Simulation summary

Within r2SCAN+SOC, Ni2Ga2Sn (space group P-3m1, no. 164) (-4.5% biaxial strain in the (0001) plane, other dimensions held) is found to have a D(E) averaged from about 0.2 eV below to about 0.2 eV above EF of 0.225 states/eV per atom, a strain energy of 61.11 meV per atom and an average in-plane normal stress (+ tensile, − compressive) of -16.30 GPa.
Within r2SCAN, RuPd (space group P-3m1, no. 164) is found to have a D(E) averaged from about 0.2 eV below to about 0.2 eV above EF of 1.097 states/eV per atom, an average band velocity magnitude at EF of 3.886 10⁵ m/s, an isotropically averaged Drude plasma energy of 6.534 eV, an unscreened plasma energy in the basal plane of 6.942 eV, a Drude plasma frequency for light polarized along c of 5.631 eV and a direction-averaged ρλ of 6.187 10⁻¹⁶ Ω m².
Within WC, orthorhombic NiGe (space group Pnma) (-3% biaxial strain in the (001) plane) is found to have a D(E) averaged from about 0.2 eV below to about 0.2 eV above EF of 0.376 states/eV per atom and an average in-plane normal stress (+ tensile, − compressive) of -6.710 GPa.
Hf4InAl (space group P-6m2, no. 187) was studied in PBEsol, where its D(E) averaged from about 0.2 eV below to about 0.2 eV above EF equals 0.976 states/eV per atom, its arithmetic mean of the Voigt and Reuss shear moduli equals 55.93 GPa, its E_VRH equals 144.8 GPa, its second-order elastic constant C11 equals 198.7 GPa, its second-order elastic constant C12 equals 112.2 GPa and its second-order elastic constant C13 equals 53.85 GPa.